DFT results

Calculations on Hf1 Sn1 Te4 (Cmc21, No. 36) with r2SCAN+rVV10 with independent particles and r2SCAN+rVV10's gap, where absorption reaches 1 per μm (remark: by direct transitions alone, 0.49 eV above the indirect gap) yield an optical absorption edge taken at α = 1 μm⁻¹ of 0.84 eV. Calculations on AgAlPo2 (I-42d) with hybrid DFT (HSE06) yield a ΔH_f of -0.28 eV atom⁻¹. With DFT (r2SCAN), we obtain for C4 Cd1 Mg1 N4 S4 (Pc, No. 7) an atomic volume of 23.3 Å³/atom. With DFT-PBEsol, we obtain for CaPd2Sn2 (P-4m2) a crystallographic density D_x of 6.41 g cm⁻³ and a Fermi-level density of states of 0.75 per eV per atom. Calculations on RbZnScTe3 (Cmcm) with r2SCAN+rVV10 yield a magnetization M of 0.00 Bohr magnetons per atom. Calculations on Rb2CrCl6 (I4/mmm) with r2SCAN+rVV10 yield a calculated E_g of 0.13 eV. Calculations on gallium(II) selenide (C2/m, No. 12) with hybrid DFT (HSE06) yield a calculated E_g of 1.47 eV. In experiments on GaSe (phase not stated), the band gap is 2.13 eV. With DFT (r2SCAN), we obtain for As2 Co2 Rb1 (I4/mmm, No. 139) a room-temperature resistivity of 23.3 micro-ohm cm. With an independent-particle absorption spectrum (r2SCAN, shifted to G0W0's gap), we obtain for Ca1 Cl4 Ge1 Y2 (P-3m1, No. 164) (gap: G0W0, wavelength: 1064, thickness: 500) a calculated blueshift of the optical absorption onset from the electronic band gap of 0.46 eV, a variation of the optical absorption onset with polarisation of 0.71 eV, an abs. coeff. (1064 nm) of 0.00 per μm, a theoretical maximum solar cell efficiency for a film 500 nm thick of 19.3 %, a refractive index at 1064 nm of 3.03 and a refractive-index anisotropy at 1064 nm of 1.074. Calculations on La1 P1 S1 (P21/m, No. 11) with r2SCAN+rVV10 yield an atomic volume of 23.1 Å³/atom. Calculations on In5 Sr9 (P4/mmm, No. 123) (wavelength: 555, thickness: 10) with PBEsol, for the best-conducting or the mean polarisation yield a lowest plasmon energy for the most conductive or the average polarisation of 9.17 eV. With DFT (r2SCAN), we obtain for silver gallium telluride (I-42d, No. 122) a calculated E_g of 0.74 eV. In experiments on it, the band gap is 1.32 eV (chalcopyrite, 298 K, direct). With linear response in PBEsol, we obtain for Li1 Lu2 Te3 (Immm, No. 71) an EPC constant λ of 0.37. With DD-RSH-CAM with spin-orbit coupling, we obtain for Ca4CdO5 (I4/m) an offset of the lowest direct gap above the band gap calculated with DD-RSH-CAM of 0.45 eV. With r2SCAN+rVV10, we obtain for Li4 O5 S1 (F-43m, No. 216) an atomic volume of 11.7 Å³/atom. Calculations on Nd6 O25 Ti8 (P-1, No. 2) with hybrid DFT (HSE06) (remark: 4f levels left out) yield a calculated E_g of 3.84 eV.